Computed values

* tetragonal Cu4Te4Ti in I-42m, No. 121: DFT (PBEsol) (remark: without LO-TO splitting) highest optical phonon frequency at Γ 282 cm-1
* rhombohedral AsCTa2 in R3m, No. 160: PET-MAD-S 1.6 (machine-learned potential) (remark: without LO-TO splitting) highest optical phonon frequency at Γ 552 cm-1
* monoclinic LaS4Tl2Y in P2/m, No. 10, +2.4% (001) biaxial strain, out-of-plane dimension fixed: r2SCAN meta-GGA (remark: without LO-TO splitting) highest optical phonon frequency at Γ 255 cm-1
* trigonal Al2NiTi in P3m1, No. 156: SevenNet-l3i5 (machine-learned potential) (remark: without LO-TO splitting) highest optical phonon frequency at Γ 358 cm-1